First-principles data

According to hybrid DFT (HSE06), a (100)-cut slab of MnPd2Ga (~8 Å thick ({110} of the parent tetragonal lattice), outermost Ga replaced by In) (remark: doubtful) has a spin polarization near the Fermi level of -4.57 %.
According to hybrid DFT (HSE06), a (001)-oriented surface of BaAgCrTe3 (P2_1/m) (slab thickness = 9.5 Å) has a computed electronic band gap of 0.00 eV.
According to WC, the (100) surface of BiInSe3 (Pnma) (4.9 Å film) has an E_vac − E_CBM of 4.92 eV.
According to DFT (r2SCAN), a gallium dopant on a cobalt site (site 4 of 4) in Co7Cu (R-3m) (Ga doping level: 3.57%) has a unit cell dimension a of 2.487 angstrom, a lattice parameter c of 49.20 angstrom, a mean distance between the dopant and its 12 nearest neighbours of 2.521 angstrom and a relative change in mean atomic volume of 0.766 %.
At the vdW-DF level, a (11-20)-oriented surface of Ti4Ru (R-3m) (slab thickness = 6.6 Å) shows a density of states within about 0.2 eV of the Fermi energy of 1.577 states/eV per atom.
At the DFT (r2SCAN) level, Mg4ZnS4Se (Cm) shows a direction-averaged hole mass mh (harmonic mean) of 0.477 m0.
At the DFT (r2SCAN) level, AlTaNbW5 (Pm) shows a density of states within about 0.4 eV of the Fermi energy of 0.590 states/eV per atom, a shear modulus (VRH average) of 104.2 GPa, a modulus of elasticity (Hill average) of 275.1 GPa, an enthalpy of mixing ΔH_mix from the Pm end members AlTa2W5 and AlNb2W5 of 1.268 meV atom⁻¹, a ν_VRH of 0.319 and a polycrystalline longitudinal sound velocity of 5.022 km s⁻¹.
According to OFR2, Rh7Ni (Fm-3m) has a density of states within about 0.4 eV of the Fermi energy of 1.367 states/eV per atom, a spin polarization near the Fermi level of -3.41 % and a largest local spin magnetic moment μ_spin of 0.932 Bohr magnetons.